With r2SCAN ΔSCF on r2SCAN+rVV10 geometries, we obtain for an Al atom (in CH3AlCl; bonded to C and Cl, and to 2 O of the surface) of the adsorbed product of the step O-H* + AlMe2Cl → O-AlMeCl* + CH4 on hydroxylated hexagonal La2O3(0001) (10.0 OH/nm²) (at a coverage of 0.83/nm²) (remark: not checked against measurements; one of several forms of this termination; the surface is metastable, as it has a lower form; the product may have lower forms) an initial-state contribution to the Al 2p3/2 core-level shift relative to Al bonded to 2 C and Cl in gaseous AlMe2Cl of -1.99 eV.